DFT results

tetragonal Ti2Ni2InSb in I-42d, tetragonal by r2SCAN => elastic stiffness constant C11 241 GPa, elastic stiffness constant C12 81.3 GPa, elastic stiffness constant C13 82.5 GPa, elastic stiffness constant C33 238 GPa, elastic stiffness constant C44 69.1 GPa, elastic stiffness constant C66 69.9 GPa
rhombohedral MgCdSeS in R3m, rhombohedral by r2SCAN+rVV10 and r2SCAN => elastic stiffness constant C11 84.1 GPa, elastic stiffness constant C12 44.0 GPa, elastic stiffness constant C13 39.0 GPa, elastic stiffness constant C33 91.5 GPa, elastic stiffness constant C44 14.3 GPa, elastic stiffness constant C14 -7.6 GPa
tetragonal SrSiP2 in I-42d, tetragonal by r2SCAN => elastic stiffness constant C11 144 GPa, elastic stiffness constant C12 53.9 GPa, elastic stiffness constant C13 38.0 GPa, elastic stiffness constant C33 58.6 GPa, elastic stiffness constant C44 29.9 GPa, elastic stiffness constant C66 22.9 GPa
tetragonal YScV2O8 in I-4m2, tetragonal by r2SCAN => elastic stiffness constant C11 259 GPa, elastic stiffness constant C12 64.1 GPa, elastic stiffness constant C13 97.6 GPa, elastic stiffness constant C33 322 GPa, elastic stiffness constant C44 44.9 GPa, elastic stiffness constant C66 24.6 GPa
orthorhombic Ba2ScInS5 in Cmc21, orthorhombic by r2SCAN+rVV10 and r2SCAN => elastic stiffness constant C11 103 GPa, elastic stiffness constant C12 27.2 GPa, elastic stiffness constant C13 36.5 GPa, elastic stiffness constant C22 65.1 GPa, elastic stiffness constant C23 33.5 GPa, elastic stiffness constant C33 76.6 GPa
monoclinic MgCdTe2 in Pm, monoclinic by r2SCAN+rVV10 and r2SCAN => elastic stiffness constant C44 9.0 GPa, elastic stiffness constant C55 7.4 GPa, elastic stiffness constant C66 10.5 GPa, elastic stiffness constant C15 3.2 GPa, elastic stiffness constant C25 -3.6 GPa, elastic stiffness constant C35 -0.2 GPa
Au3P11 in Cm by r2SCAN => elastic stiffness constant C11 203 GPa, elastic stiffness constant C12 19.8 GPa, elastic stiffness constant C13 49.1 GPa, elastic stiffness constant C22 109 GPa, elastic stiffness constant C23 43.3 GPa, elastic stiffness constant C33 104 GPa
monoclinic BiSnBS4 in P21, monoclinic by r2SCAN+rVV10 and r2SCAN => elastic stiffness constant C44 5.9 GPa, elastic stiffness constant C55 13.4 GPa, elastic stiffness constant C66 10.8 GPa, elastic stiffness constant C15 -4.8 GPa, elastic stiffness constant C25 -1.9 GPa, elastic stiffness constant C35 4.7 GPa